Ba2VS4 in I4/mmm; PBEsol; isotropic aggregate V_S 2.643 km s⁻¹; Debye temperature (elastic) 306.8 K
NiAs-type scandium monotelluride (11-20), thickness t = 14.1 Å; r2SCAN+SOC (remark: doubtful: it includes the strain energy of another functional's geometry); surface formation energy 0.75 J/m2
GaZnMg4 (110) in #123, thickness t = 6.9 Å; HSE06 (remark: doubtful: it includes the strain energy of another functional's geometry); surface formation energy 0.71 J/m2
Ga2InRuSc4 in #166; SCAN+rVV10; density of states N(E) averaged over approximately E_F ± 0.4 eV 0.418 states/eV per atom
Nb5Ta3P8 in #1, neutral Nb_Ta (site 2 of 2), relative to the pure elements, supercell of 32 atoms; MS1 (remark: doubtful: it includes the strain energy of another functional's geometry); formation energy E_f -0.22 eV
GaRu2V2 (001) in #63, thickness t = 8.3 Å; optB86b-vdW; calculated energy gap 0.00 eV
dilithium peroxide (11-20) in #187, thickness t = 4.7 Å; r2SCAN; valence band maximum below the vacuum level 3.96 eV
ScPdNiSi3 in C2/m, Pt substituting for Pd, 1 in 8; MS-PBEl (remark: doubtful: it includes the strain energy of another functional's geometry); substitution energy E_sub -0.45 eV
Ca2KRbSb2 in #99, neutral V_Rb, relative to the pure elements, supercell of 24 atoms; HSE06 (remark: doubtful: it includes the strain energy of another functional's geometry); formation energy E_f 2.36 eV
Bi2NiO6 (001) in #136, thickness t = 4.9 Å; HSE06; magnetic moment per atom 0.22 μB per atom
CoZrBC (100) in #129, thickness t = 6.7 Å; vdW-DF3-opt1; density of states N(E) averaged over approximately E_F ± 0.2 eV 0.556 states/eV per atom
Au2Ca2Ba in #139, Cd_Au, 1 out of 10; SevenNet-0 (machine-learned potential); substitution energy E_sub 0.88 eV